When a sheet of SnGe3S5Se3 is calculated with rSCAN (remark: doubtful: it includes the strain energy of another functional's geometry), the alloy formation energy referenced to the corresponding Sn4S5Se3 and Ge4S5Se3 sheets is 15.21 meV per atom.